DFT results

Au₃PS₄ (Pmn2₁, no. 31) / DFT (r2SCAN) (remark: doubtful: it relaxed to a cell whose proportions differ from the given one's by over 8%) / formation energy -0.08 eV/atom
SrAuPdSi2 (I-4m2) / TM / formation energy -0.62 eV/atom
Mo₃Ta₅ (Im3̄m, no. 229) / hybrid DFT (HSE06) (remark: doubtful: it includes the strain energy of another functional's geometry) / formation energy -0.12 eV/atom
CuSiAsO (R3m, no. 160) / PBEsol+D3 (remark: doubtful: it includes the strain energy of another functional's geometry) / formation energy -0.59 eV/atom